Simulation summary

| formula | case | theory | remark | thermochemical threshold energy at 0 K [eV] |
|---|---|---|---|---|
| dissociative (e,2e) reaction of gas-phase WS₃ leading to neutral WS₂ and the S⁺ ion | - | B2GP-PLYP-D3(BJ)//ωB97X-D3(BJ) | not checked against measurements; a ground state's spin is unsure | 15.41 |
| gas-phase dissociative electron attachment e⁻ + tBuCOOH → (CH3)2CC(O)OH⁻ + CH3 | parent molecule: pivalic acid | ωB97M-V//ωB97X-D3(BJ) | not checked against measurements | 1.99 |